Calculated properties

Calculations on a slab model of the (100) surface of Pt5Sc2Zn (thickness: approx. 8 Å, indexing: ordered cell, substitution: Ir for outermost Pt) with r2SCAN yield a density of states N(E) averaged over approximately EF ± 0.2 eV of 0.484 states/eV per atom.
With r2SCAN, we obtain for Cu3Si2 (10-11) (R-3m) (d_slab = 4.6 Å) (remark: doubtful) a density of states N(E) averaged over approximately EF ± 0.2 eV of 0.290 states/eV per atom.
With r2SCAN, we obtain for Co2NiW (I4/mmm) a density of states N(E) averaged over approximately EF ± 0.2 eV of 1.047 states/eV per atom and a mean Fermi speed of 2.401 10⁵ m/s.
Calculations on the (10-11) surface of Ti2In2N (R-3m) (5.4 Å film) with r2SCAN yield a density of states N(E) averaged over approximately EF ± 0.2 eV of 0.884 states/eV per atom.
With r2SCAN, we obtain for Ge4IrRh (100) (I41/amd) (d_slab = 8.3 Å) a density of states N(E) averaged over approximately EF ± 0.2 eV of 0.481 states/eV per atom.
With TM, we obtain for the (100) surface of Sr2Pd2Ag (P4/mbm) (7.4 Å film) (remark: doubtful) a density of states N(E) averaged over approximately EF ± 0.2 eV of 0.368 states/eV per atom.
With HSE06, we obtain for AuGaN2Zr4 (11-20) (P-6m2) (d_slab = 8.1 Å) a density of states N(E) averaged over approximately EF ± 0.2 eV of 0.460 states/eV per atom.
Calculations on AgMg2Sr (001) (Cmcm) (d_slab = 16.9 Å) with mTASK yield a density of states N(E) averaged over approximately EF ± 0.2 eV of 0.390 states/eV per atom.
Calculations on the (100) surface of LaO2 (P-1) (8.8 Å film) with r2SCAN yield a density of states N(E) averaged over approximately EF ± 0.2 eV of 0.625 states/eV per atom.
With HSE06, we obtain for AlSiTa4 (100) (I422) (d_slab = 12.4 Å) a density of states N(E) averaged over approximately EF ± 0.2 eV of 0.510 states/eV per atom.
Calculations on Ag2BaBi2 (100) (P4/nmm) (d_slab = 9.9 Å) with HSE06 yield a density of states N(E) averaged over approximately EF ± 0.2 eV of 0.417 states/eV per atom.
With PBEsol, we obtain for the (11-20) surface of InAuSb2 (P3m1) (4.3 Å film) a density of states N(E) averaged over approximately EF ± 0.2 eV of 0.765 states/eV per atom.
With vdW-DF3-opt2, we obtain for ruthenium monoboride (Immm) a density of states N(E) averaged over approximately EF ± 0.2 eV of 0.307 states/eV per atom and a mean Fermi speed of 6.184 10⁵ m/s.
With N12, we obtain for Al2La3Sn2 (Immm) a density of states N(E) averaged over approximately EF ± 0.2 eV of 1.009 states/eV per atom.
With mBEEF, we obtain for AlAu4Y5 (P4/mmm) a density of states N(E) averaged over approximately EF ± 0.2 eV of 0.513 states/eV per atom.
Calculations on CoNi2Al4 (C2/m) with r2SCAN yield a density of states N(E) averaged over approximately EF ± 0.2 eV of 0.330 states/eV per atom.